{"compound": "orthorhombic Ba3TeSe2", "space_group": "Immm", "method": "DFT (r2SCAN)", "temperature coefficient of the conduction band edge at room temperature (fixed lattice) [meV/K]": -0.13, "zero-point shift ΔE_CBM excluding lattice expansion [meV]": -39, "phonon-induced CBM shift at room temperature in a fixed cell [meV]": -64}